Calculated properties

Calculations on subsurface interstitial B under the Al-terminated NiAl(100) surface (1.5 B atoms/nm², most stable site up to 2.15 Å deep) with rev-vdW-DF2 (remark: this method missed its lab check on pure metals; the clean slab may be magnetic; a host atom moved far off its site; metastable, as a structure with a displaced host atom lies lower) yield an E_abs = E(host + B) − E(host) − [E(BH3, gas) − 3/2 E(H2, gas)] of 0.70 eV.
With rev-vdW-DF2, we obtain for interstitial B in the subsurface of Si-terminated PtSi(011) (b<a<c axes, B at 1.3 atoms per nm², lowest-energy site in the 2.37–4.73 Å depth range) (remark: this method missed its lab check on pure metals; a host atom moved far off its site) an E_abs = E(host + B) − E(host) − [E(BH3, gas) − 3/2 E(H2, gas)] of 1.18 eV.